Simulation summary

PbGeBi2 in R3m by DFT (LDA) => formation energy 0.18 eV/atom
K4Cl3Br in R-3m by PBE+D3 => theoretical smallest direct gap 4.437 eV
ilmenite-type cobalt metastannate, at the lattice parameters of MnSnO3 by DFT-PBEsol => largest spin moment on one atom 2.515 μB
Re2AuGa intermetallic in P4/mmm by DFT-PBEsol => volume 14.9 Å³/atom
TiTa intermetallic in Cmmm, (010) plane strained biaxially by +1%, remaining dimensions unchanged by DFT-PBEsol => density of states at the Fermi level 1.812 states/eV per atom, mean Fermi velocity 3.497 10⁵ m/s, energy relative to the unstrained cell 3.479 meV/atom, mean in-plane stress, positive in tension 3.299 GPa
GaAl4As5 (gallium aluminum arsenide) in R3m, +1.2% axial strain in the [0001] direction by DFT-PBEsol => energy relative to the unstrained cell 1.256 meV/atom, uniaxial stress, positive in tension 1.499 GPa
Ti3NbO8 in Immm, on the lattice of Ti3VO8 by DFT-PBE (remark: doubtful) => density of states within about 0.4 eV of the Fermi level 0.345 states/eV per atom
Nd2CoO4 in I4/mmm by DFT-PBE => largest spin moment on one atom 2.978 μB
MgGe3Zn2O6 in P3m1 by DFT-PBE => theoretical band gap 0.48 eV
VTaSi4 in Amm2 by PET-OMAD-S (machine-learned potential) (remark: without LO-TO splitting) => highest zone-center phonon 446 cm-1
SrZn2Ge2 (strontium zinc germanide) in I4/mmm by DFT (LDA) => density of states within about 0.2 eV of the Fermi level 0.237 states/eV per atom
β-cobalt monoaluminide by LDA (VWN) => density of states within about 0.2 eV of the Fermi level 0.413 states/eV per atom
SnSi4C2Ge3 in Cm by SevenNet-l3i5 (machine-learned potential) => lowest optical phonon at the zone centre (negative if imaginary) 70.45 cm⁻¹
fcc copper by DFT-PBEsol => density 9.367 g/cm³, mean distance to the nearest neighbour 2.516 Å, lattice constant a 3.558 Å, mean distance from the Cu site to its 12 nearest neighbours 2.516 Å [experiment: density 8.9 g/cm³ (fcc), a = 3.61 Å (cubic)]
YNbO4 (yttrium orthoniobate) in P-1 by DFT-PBEsol => hole mass (harmonic mean over directions) 1.868 m_e, energy relative to the P-4m2 structure -177.2 meV/atom
TaWO4 (tantalum tungsten oxide) in Cmmm by DFT-r2SCAN => density of states within about 0.2 eV of the Fermi level 0.418 states/eV per atom